Within GGA-PBEsol, Au<sub>5</sub>CuSn<sub>6</sub> (100) (C2/m) (film 13.2 angstroms in thickness) is found to have a WF of 4.7 eV.
Au<sub>2</sub>In<sub>3</sub>Sn (11-20) (R3m) (film 9.3 angstroms in thickness) was studied in GGA-PBEsol, where its average distance from each atom to its closest neighbor equals 2.813 Å, its film thickness (nucleus to nucleus) equals 7.245 Å and its minimum distance between any two atoms equals 2.760 Å.
Within HSE, a sheet of SbGaSe2Te (remark: doubtful) is found to have an ionization potential of 4.6 eV.
Hf<sub>2</sub>ZrSi<sub>3</sub>O<sub>12</sub> (P1) was studied in SevenNet-0 (machine-learned potential), where its S-wave velocity of the polycrystalline material equals 2.454 km s⁻¹ and its Debye temperature (elastic) equals 321.2 K.
Within GGA-PBEsol, Mn<sub>3</sub>FeCo<sub>4</sub>P<sub>4</sub> (Pm) is found to have a ΔH<sub>f</sub> of -0.7 eV per atom.
Within GGA-PBEsol, La at the Ca position (La<sub>Ca</sub>) (8-fold site) in Ca<sub>2</sub>SrMgSi<sub>2</sub> (P2<sub>1</sub>/c) (sublattice concentration 1/8) (remark: doubtful) is found to have a net spin magnetic moment per cell of 0.000 Bohr magnetons and a highest spin magnetic moment among all atomic sites of 0.000 Bohr magnetons.
Within GGA-PBE, Mo3RuNi2Si3 (P3m1) is found to have a length of lattice vector a of 3.955 Å and a cell parameter along the c axis of 10.11 Å.
Within GGA-PBE, a sheet of CrBr3 is found to have a hole effective mass (harmonic mean over directions) of 3.465 m₀ and a highest spin magnetic moment among all atomic sites of 2.776 Bohr magnetons.
The (001) surface of η-AuSn4 (Ccce) (9.8 Å film) was studied in GGA-PBE, where its WF equals 4.3 eV.
Within WC, TiTaSi<sub>4</sub> (110) (F222) (film 8.3 angstroms in thickness) (remark: doubtful: it includes the strain energy of another functional's geometry) is found to have a surface energy of 2.7 J m⁻².
P at the Si position (P<sub>Si</sub>) (site 5 of 9) in ordered Ge<sub>0.4375</sub>Si<sub>0.5625</sub> (Pm) (sublattice concentration 1/18) was studied in GGA-PBEsol, where its length of lattice vector a equals 7.820 Å, its lattice parameter b equals 3.953 Å, its cell parameter along the c axis equals 11.64 Å, its mean distance between the dopant and its 4 nearest neighbours equals 2.375 Å and its volume change per atom equals -0.468 %.
Within r²SCAN+rVV10, the (100) surface of anti-Ruddlesden–Popper Ca4As2O (I4/mmm) (11.2 Å film) is found to have an ionization potential of 3.0 eV.